Computed values

surface reaction Hacac(ads) → acac(ads) + H(ads) on Ru(0001), Hacac: acetylacetone (enol), acac: acetylacetonate by optB88-vdW//rev-vdW-DF2 (remark: not checked against measurements) => reaction energy (each species adsorbed separately) -0.55 eV
amorphous Ta2O5 with 4.7 OH per nm², reaction O-H* + HfCl4 → O-HfCl3* + HCl (first ligand exchange), 1.27 nm² cell by HSE06-D3(BJ)//r2SCAN+rVV10 (remark: not checked against measurements; one patch of a glass that a learned potential made; other bonds change too) => reaction energy (from the separated reactants to the separated products) -1.58 eV, desorption energy of the gaseous product 0.46 eV
the reaction Ir(Me-amd)(CO)* → Ir(CO)* + Me-amd* on Si-terminated IrSi(011) (axes b < a < c), Me-amd: N,N'-dimethylacetamidinate by RPBE//rev-vdW-DF2 (remark: this method puts whole depositions too far uphill) => reaction energy (each species adsorbed separately) -0.30 eV
loss of one H atom from adsorbed CH3CHCHC to the N/Ti-terminated TiN(100) surface, leaving CH2CHCHC* and H* by rev-vdW-DF2 (remark: not checked against measurements) => reaction energy (each species adsorbed separately) 0.66 eV
La2Si2O7 (amorphous), reaction La-O + H2O → La-OH + H-O of one molecule with one La-O bond, lowest found in a search over such bonds by rev-vdW-DF2 on r2SCAN+rVV10 geometries (remark: the same calculation in r2SCAN+rVV10 missed its lab check on reaction energies; a learned potential made the glass; the search is unsure in glasses with a metal; the attacked bond doesn't fully break) => reaction energy (from the free gas and the empty glass, negative if favourable) -1.73 eV
dissociation of adsorbed cyclo[C(CO)CHCHCHCH] into cyclo[C(C)CHCHCHCH]* and O* on Rh(211) by optB88-vdW//rev-vdW-DF2 (remark: not checked against measurements) => reaction energy (each species adsorbed separately) -0.14 eV
Co(0001) surface with a full monolayer of hydrogen adsorbed at fcc sites, reaction BuSH → SBu* + H* (by S-H scission; BuSH = butanethiol), 0.84 nm² cell by RPBE//r2SCAN+rVV10 (remark: not checked against measurements) => reaction energy (from the separated reactants to the adsorbed products) 1.63 eV
dissociation of adsorbed MoI2 into adsorbed MoI and I on O-precovered Mo(110) (6.2 O atoms per nm²), 1.12 nm² cell by optB88-vdW//rev-vdW-DF2 (remark: this method puts whole depositions too far uphill; the layer rearranges into a higher form than its reference, and a lower one may exist) => reaction energy (each species adsorbed separately) 0.33 eV
reaction Ti(N(CH3)2)3(Cp)* → Ti(cyclo[CCHCHCHCH])(N(CH3)2)3* + H* on Si-terminated TiSi(210) (axes b < c < a) by RPBE//rev-vdW-DF2 (remark: this method puts whole depositions too far uphill) => reaction energy (each species adsorbed separately) -0.08 eV
splitting of chemisorbed N(CH3)2 into adsorbed CH3NCH2 and a hydrogen adatom on Si-terminated C54-type TiSi2(111) by optB88-vdW//rev-vdW-DF2 (remark: not checked against measurements) => reaction energy (each species adsorbed separately) 0.15 eV
methyl-terminated amorphous SiO2 with residual OH (2.8 Si-CH3 and 1.4 OH per nm²), a model of SiOCH, reaction O-H* + SiMe3Cl → O-SiMe3* + HCl (SiMe3Cl = chlorotrimethylsilane), 1.45 nm² cell by rev-vdW-DF2//r2SCAN+rVV10 (remark: not checked against measurements; one patch of a glass that a learned potential made; the slab may have a lower form) => reaction energy (from the separated reactants to the adsorbed products) -0.60 eV, reaction energy (from the separated reactants to the separated products) -0.28 eV, desorption energy of the gaseous product 0.32 eV
Si0.5Ge0.5(100), with OH on each dimer's Si and H on its Ge, on alternate sides of the row, reaction Ge-H* + aniline → Ge-NHPh* + H2, 1.22 nm² cell by optB88-vdW//r2SCAN+rVV10 (remark: not checked against measurements; one random arrangement of the alloy) => reaction energy (from the separated reactants to the adsorbed products) -0.51 eV, reaction energy (from the separated reactants to the separated products) -0.41 eV, desorption energy of the gaseous product 0.11 eV
clean W(110), reaction Hf(OiPr)4 → C12H27HfO4* + H* (by C-H scission; Hf(OiPr)4 = tetraisopropoxohafnium) at a full inhibitor layer of butanethiol (bound by BuSH → C4H9* + S* + ½ H2; 2.7 per nm²), 1.48 nm² cell by r2SCAN+rVV10 (remark: not checked against measurements) => reaction energy (from the separated reactants to the adsorbed products) -0.87 eV
reaction Ta((CH3)3CN)(N(CH3)2)2(NH2)* + H* → Ta((CH3)3CN)(N(CH3)2)(NH2)* + HN(CH3)2* on N-terminated ε-TaN(10-11) by optB88-vdW//rev-vdW-DF2 (remark: this method puts whole depositions too far uphill) => reaction energy (each species adsorbed separately) -0.53 eV
a-TiO2 with an OH site density of 4.1 sites/nm², reaction C5H7O2* + H* → Hacac at a full inhibitor layer of acetylacetone (enol) (bound by Hacac + OH* → C5H7O2* + H2O; 2.0 per nm²), 1.46 nm² cell by r2SCAN+rVV10 (remark: this method missed its lab check on layers' densities and losses; one patch of a glass that a learned potential made) => reaction energy (to the adsorbed products) 0.33 eV, reaction energy (to the separated products) 1.89 eV, desorption energy of the gaseous product 1.56 eV
loss of one H atom from adsorbed CH2N to the surface, forming HCN* and H*, on Si-terminated MoSi2(112) in the tetragonal phase by RPBE//rev-vdW-DF2 (remark: not checked against measurements; the surface itself rearranges) => reaction energy (each species adsorbed separately) 0.11 eV
cleavage of Rh(CH2CHCH2)(CO)2* into Rh(CH2CHCH2)(CO)* and CO* on MnP-type RhSi(011) terminated by Si (axis convention b < a < c) by rev-vdW-DF2 (remark: this method puts whole depositions too far uphill) => reaction energy (each species adsorbed separately) -0.21 eV
process MoO(NH2)Cl2(a) → MoO(HCl)(NH)Cl(a) on a β-Mo2N(001) slab terminated by Mo/N by r2SCAN+rVV10//rev-vdW-DF2 (remark: this method puts whole depositions too far uphill) => reaction energy (each species adsorbed separately) 2.63 eV
a-HfO2 with an OH site density of 6.7 sites/nm², reaction ZrCp(NMe2)3 → Zr(C5H5)(NMe2)2* + NMe2* (ZrCp(NMe2)3 = (cyclopentadienyl)tris(dimethylamido)zirconium), 1.19 nm² cell by rev-vdW-DF2//r2SCAN+rVV10 (remark: not checked against measurements; one patch of a glass that a learned potential made) => reaction energy (from the separated reactants to the adsorbed products) -0.15 eV
scission of surface-bound CH3NH into surface-bound CH3 and NH on the Al/Sc termination of Al3Sc(111) by r2SCAN+rVV10//rev-vdW-DF2 (remark: not checked against measurements) => reaction energy (each species adsorbed separately) -1.02 eV
dissociation of adsorbed CF3 into adsorbed CF2 and F on Cu(111) by rev-vdW-DF2 (remark: not checked against measurements) => reaction energy (each species adsorbed separately) 0.24 eV
Cl-terminated Si(001)-(2×1) stepped surface whose SB step edges are rebonded, reaction Si2H6(g) + Cl* → SiH3* + SiH3Cl(g) (exchange with a surface group; the two bonds swap partners) at a surface Si atom that is rebonded to a step, 4.73 nm² cell by HSE06-D3(BJ)//r2SCAN+rVV10 (remark: not checked against measurements; other bonds change too; the product isn't quite the equation's) => reaction energy (from the separated reactants to the separated products) -0.37 eV, reaction energy (from the separated reactants to the adsorbed products, before desorption) 1.29 eV
hydroxylated (-111) surface of monoclinic ZrO2, with 4.5 bridging OH groups per nm², reaction [C5H7O2]* + Ru(tmm)(CO)3 → [C5H7O2]Ru(tmm)(CO)2* + CO (Ru(tmm)(CO)3 = tricarbonyl(trimethylenemethane)ruthenium) at a full inhibitor layer of acetylacetone (enol) (bound by Hacac + OH* → C5H7O2* + H2O; 3.0 per nm²), less one molecule per cell,, 1.33 nm² cell by optB88-vdW//r2SCAN+rVV10 (remark: not checked against measurements; the reference layer relaxed to a lower form) => reaction energy (from the separated reactants to the adsorbed products) 1.02 eV, reaction energy (from the separated reactants to the separated products) 0.94 eV
(CH3)3CNH2* → (CH3)3CNH* + H* on the Si-terminated Mo5Si3(110) surface by RPBE//rev-vdW-DF2 (remark: not checked against measurements) => reaction energy (each species adsorbed separately) -0.62 eV
Al–CH3CH(CH2)CH3 bond scission in Al(CH3CH(CH2)CH3)2Cl* yielding Al(CH3CH(CH2)CH3)Cl* and CH3CH(CH2)CH3* on the Al/Co-terminated CoAl(110) slab by r2SCAN+rVV10//rev-vdW-DF2 (remark: this method puts whole depositions too far uphill; the slab's lower magnetic state isn't used) => reaction energy (each species adsorbed separately) -0.58 eV
reaction W((CH3)3CN)(N(CH3)2)2* → W(N(CH3)2)2* + (CH3)3CN* on Si-terminated tetragonal WSi2(112) by RPBE//rev-vdW-DF2 (remark: this method puts whole depositions too far uphill) => reaction energy (each species adsorbed separately) -0.07 eV
the reaction HCOOH* → HCOO* + H* on Ir(211) by r2SCAN+rVV10//rev-vdW-DF2 (remark: not checked against measurements) => reaction energy (each species adsorbed separately) -1.36 eV
a-Si3N4 (NH2 areal density = 4.3 nm⁻², NH areal density = 4.3 nm⁻²), etch step (*N)3Si(NH2) + HCl(g) → (*N)2SiCl(NH2) + *NH (HCl breaking the Si-N back bond), at the Si that starts bonded to N at 1.72, N at 1.75, N at 1.77 and N at 1.77 Å, whose 1.77 Å bond breaks, 1.16 nm² cell by RPBE//r2SCAN+rVV10 (remark: not checked against measurements; its edge-sharing tetrahedra may be unusually reactive; one patch of a glass that a learned potential made; one site of one small amorphous model; the surface is metastable, as it has a lower form) => reaction energy (from the separated reactants to the product) 0.29 eV
CH2NH* dissociation to CH2* + NH* over the Ru/Si-terminated CsCl-type RuSi(110) slab by rev-vdW-DF2 (remark: not checked against measurements) => reaction energy (each species adsorbed separately) 0.02 eV
native oxide of molybdenum, modeled as amorphous MoO3 with 4.1 OH per nm², reaction Ru(tmm)(CO)3 → Ru(tmm)(CO)2* + CO (Ru(tmm)(CO)3 = tricarbonyl(trimethylenemethane)ruthenium) at a full inhibitor layer of 3-hexyne (bound by hexyne + H* → C6H11*; 2.7 per nm²), less one molecule per cell,, 1.46 nm² cell by HSE06-D3(BJ)//r2SCAN+rVV10 (remark: not checked against measurements; one patch of a glass that a learned potential made) => reaction energy (from the separated reactants to the adsorbed products) 1.09 eV, reaction energy (from the separated reactants to the separated products) 0.99 eV